| crystal | system | theory | remark | ⁷¹Ga QCC (C_Q) [MHz] |
|---|---|---|---|---|
| low-density a-InGaZnO₄ (ρ = 5.53 g/cm³) | Ga atom (bonded to 4 O at 1.82 to 1.87 Å) (the lower in coupling of 2 such), defect-free, melt-quenched sample 2 | r²SCAN with semicore states | such values missed their lab check; a learned potential made the glass; the sign means little, as η is near 1 | -20.2 |